{"formula": "Ga7Ag2Sr3", "sg": "C2/m, #12", "case": "neutral missing silver atom (v(Ag)), 36-atom supercell, elemental reference states", "xc": "BLYP", "remark": "doubtful: it includes the strain energy of another functional's geometry", "formation energy E_f [eV]": -0.16}
{"formula": "Pb6S5Te", "sg": "C2/m", "case": "neutral S vacancy (site 2 of 3), 36-atom cell, from the pure elements", "xc": "HSE06", "remark": "doubtful: it includes the strain energy of another functional's geometry", "formation energy E_f [eV]": 2.29}
{"formula": "AlZn3Sr3", "sg": "P-1, #2", "case": "neutral missing zinc atom (v(Zn)) (next to 1 Al and 1 Zn), 28-atom supercell, elemental reference states", "xc": "HSE06", "remark": "doubtful: it includes the strain energy of another functional's geometry", "formation energy E_f [eV]": 0.73}
{"formula": "TaHf2ScC4", "sg": "P2/m, #10", "case": "neutral scandium on the tantalum site (Sc(Ta)), 32-atom supercell, elemental reference states", "xc": "SevenNet-0 (machine-learned potential)", "formation energy E_f [eV]": 0.65}
{"formula": "Y6As2Sb3Bi", "sg": "P-1, #2", "case": "neutral missing yttrium atom (v(Y)) (next to 2 As, 1 Bi and 3 Sb), 36-atom supercell, elemental reference states", "xc": "HSE06", "remark": "doubtful: it includes the strain energy of another functional's geometry", "formation energy E_f [eV]": 5.70}
{"formula": "In7Rh4Y3", "sg": "P-1, #2", "case": "neutral missing rhodium atom (v(Rh)) (9-fold site), 28-atom supercell, elemental reference states", "xc": "r2SCAN", "formation energy E_f [eV]": 0.96}
{"formula": "Zn4MgSe5", "sg": "I-4, #82", "case": "neutral missing selenium atom (v(Se)) (next to 4 Zn), 30-atom supercell, elemental reference states", "xc": "HSE06", "formation energy E_f [eV]": 3.92}
{"formula": "InLiP2O7", "sg": "P21, #4", "case": "neutral missing oxygen atom (v(O)) (site 2 of 7), 44-atom supercell, elemental reference states", "xc": "PBEsol", "formation energy E_f [eV]": 4.29}
{"formula": "Ni2CuSb", "sg": "Fm-3m", "case": "neutral Cu vacancy, 32-atom cell, from the pure elements", "xc": "PBEsol", "formation energy E_f [eV]": 0.32}
{"formula": "W3Nb2TaC3", "sg": "P3m1, #156", "case": "neutral niobium on the tantalum site (Nb(Ta)), 36-atom supercell, elemental reference states", "xc": "HSE06", "remark": "doubtful: it includes the strain energy of another functional's geometry", "formation energy E_f [eV]": 0.11}
{"formula": "Sc2AsTe", "sg": "P63/mmc, #194", "case": "neutral missing scandium atom (v(Sc)), 32-atom supercell, elemental reference states", "xc": "r2SCAN", "formation energy E_f [eV]": 2.53}
{"formula": "TaNbC2", "sg": "P2/m", "case": "neutral Ta vacancy (site 1 of 2), 24-atom cell, from the pure elements", "xc": "PBEsol", "formation energy E_f [eV]": 5.02}
{"formula": "InScN2", "sg": "C2/c, #15", "case": "neutral scandium on the indium site (Sc(In)), 32-atom supercell, elemental reference states", "xc": "WC", "remark": "doubtful: it includes the strain energy of another functional's geometry", "formation energy E_f [eV]": -4.75}
{"formula": "Cu2Zr2GeSiSb2", "sg": "P-4m2, #115", "case": "neutral copper on the silicon site (Cu(Si)), 32-atom supercell, elemental reference states", "xc": "r2SCAN+D3(BJ)", "remark": "doubtful: it includes the strain energy of another functional's geometry", "formation energy E_f [eV]": 1.09}
{"formula": "Au6Zr2Sc", "sg": "C2/m, #12", "case": "neutral scandium on the zirconium site (Sc(Zr)), 27-atom supercell, elemental reference states", "xc": "PET-OMAD-S (machine-learned potential)", "formation energy E_f [eV]": -0.57}
{"formula": "Ni5Si2", "sg": "Cccm, #66", "case": "neutral missing silicon atom (v(Si)), supercell of 28 atoms, under silicon-rich conditions", "xc": "SCAN+rVV10", "remark": "doubtful: it includes the strain energy of another functional's geometry", "formation energy E_f [eV]": 3.53}